BN (boron nitride) (space group F-43m), carbon incorporated on the boron sublattice paired with the nitrogen vacancy (C_B–V_N), charge +1, spin 1/2, about C3v symmetry, nucleus: B with 4 N at 1.55 to 1.59 Å, 2.54 Å from the atom with the most spin, mean of 6 alike by HSE06 (remark: in a test radical the isotropic part was over 25% off the all-electron value) -> smallest-magnitude ¹¹B A-tensor principal component 0.27 MHz, principal ¹¹B hyperfine coupling constant with the second-largest absolute value 0.56 MHz, ¹¹B hyperfine tensor eigenvalue of largest magnitude 3.62 MHz, core polarisation term of the ¹¹B isotropic HFCC -0.21 MHz
alpha-quartz SiO2 (space group P3221), B on Si's site next to S on O's site, charge 0, spin 1/2, about C1 symmetry, nucleus: B with 3 O at 1.37 Å, part of the defect, 2.52 Å from the atom with the most spin by HSE06 (remark: in a test radical the isotropic part was over 25% off the all-electron value) -> smallest-magnitude ¹¹B A-tensor principal component 0.68 MHz, principal ¹¹B hyperfine coupling constant with the second-largest absolute value -1.35 MHz, ¹¹B hyperfine tensor eigenvalue of largest magnitude -2.13 MHz, core polarisation term of the ¹¹B isotropic HFCC 0.23 MHz